Crystal & Space group & System & Functional & Remark & Step-induced dipole moment μ per edge repeat (μ > 0 lowers the work function) [D] \\
\hline
Co & P6$_{3}$/mmc & [1$\bar{2}$10] step (for a miscut toward (10$\bar{1}$0)) on the (10$\bar{1}$1) surface, vicinal surface: (20$\bar{2}$1), unreconstructed, step height: one layer, terrace width: 8.0 Å, terrace termination: short d$_{12}$, edge termination: lowest PBEsol energy, min. CN: 8 (Co) & r²SCAN+rVV10 on rescaled PBEsol geometries & such dipoles came out smaller than the few measured ones & 0.006 \\